formula	case	functional	result
gaseous PtCl(CO)2	name: dicarbonylchloroplatinum	ωB97M-V//ωB97X-D3(BJ)	Pt 5d weight in the excess-electron MO of the relaxed anion 40 %; Cl 3p weight in the excess-electron MO of the relaxed anion 27 %; C 2s weight in the excess-electron MO of the relaxed anion 11 %; C 2p weight in the excess-electron MO of the relaxed anion 10 %; O 2p weight in the excess-electron MO of the relaxed anion 8 %; r_rms of the extra electron's orbital in the relaxed anion 1.9 Å
gaseous PtF3	name: platinum trifluoride	ωB97M-V//ωB97X-D3(BJ)	Pt 5d weight in the excess-electron MO of the relaxed anion 74 %; F 2p weight in the excess-electron MO of the relaxed anion 26 %; r_rms of the extra electron's orbital in the relaxed anion 1.3 Å